{"formula": "Mg3MoO6", "sg": "R3", "xc": "r2SCAN", "ΔH_f [eV/atom]": -2.6}
{"formula": "VRhGa2", "sg": "P21", "xc": "r2SCAN", "volume per atom [Å³/atom]": 15}
{"formula": "MgAl6As4Te4", "sg": "F-43m", "case": "(110) facet", "xc": "r2SCAN", "γ_surf [J/m^2]": 0.7}
{"formula": "chalcopyrite zinc tin nitride", "sg": "I-42d", "xc": "r2SCAN+rVV10", "theoretical density [g/cm^3]": 6.59, "decomposition energy (negative if stable) [meV per atom]": 7, "cohesive energy of the solid [eV/atom]": 3.83}
{"formula": "bismuth zinc titanate", "sg": "R3", "xc": "G₀W₀@r2SCAN (with r2SCAN's spin-orbit coupling added)", "theoretical G0W0+SOC direct band gap [eV]": 4.07, "theoretical E_g,dir − E_g (G0W0+SOC) [eV]": 0.16}
{"formula": "Ga3SbSeS2", "sg": "Cm", "xc": "G0W0 with spin-orbit coupling", "theoretical VBM–CBM gap [eV]": 1.1}
{"formula": "Li4NiCuN2", "sg": "P-3m1", "case": "u: 8.9, double counting: fixed, bands: r2scan, kelvin: 600", "xc": "r2SCAN+DMFT at 600 K with U = 8.9 eV and a fixed double counting, paramagnetic", "maximum persistent local magnetic moment along one axis in the paramagnetic state (DMFT) [μB]": 0.75, "largest DMFT instantaneous on-site magnetic moment (z component) [μB]": 1.08}
{"formula": "La2ScSi", "sg": "I4/mmm", "xc": "r2SCAN", "theoretical density [g/cm^3]": 4.90, "decomposition energy (negative if stable) [meV per atom]": 26, "cohesive energy of the solid [eV/atom]": 4.64, "D(E_F) [per eV per atom]": 0.85}
{"formula": "AgInSn2SiN4", "sg": "P21/c", "xc": "r2SCAN+rVV10", "volume per atom [Å³/atom]": 16}
{"formula": "CaCl2F8", "sg": "P4/mcc", "xc": "r2SCAN", "theoretical VBM–CBM gap [eV]": 3.8}
{"formula": "ordered Hg0.5Zn0.5As2", "sg": "P1", "xc": "r2SCAN+rVV10", "volume per atom [Å³/atom]": 25}
{"formula": "Cr2CoGa", "sg": "P4/mmm", "xc": "r2SCAN", "volume per atom [Å³/atom]": 12}
{"formula": "FeNi3Si2", "sg": "Pmc21", "xc": "r2SCAN", "theoretical density [g/cm^3]": 7.37, "decomposition energy (negative if stable) [meV per atom]": 37, "cohesive energy of the solid [eV/atom]": 5.08, "D(E_F) [per eV per atom]": 0.50}
{"formula": "SrCdI4", "sg": "Cmcm", "case": "(100) surface", "xc": "r2SCAN+rVV10", "γ_surf [J/m^2]": 0.2}
{"formula": "chalcopyrite BeSiAs2", "sg": "I-42d", "xc": "derived from AFQMC on cohesion (with the RPA's size correction)", "cohesive energy gain due to electron correlation [eV/atom]": 1.66}
{"formula": "Mo3In", "sg": "Pm-3n", "xc": "r2SCAN", "theoretical density [g/cm^3]": 10.14, "cohesive energy of the solid [eV/atom]": 4.69, "D(E_F) [per eV per atom]": 0.501}